Simulation summary

DFT-LDA predicts that AgInO$_2$ (P4/mmm, #123) has a Fermi-surface average of v$_F$ of 2.477 10⁵ m/s.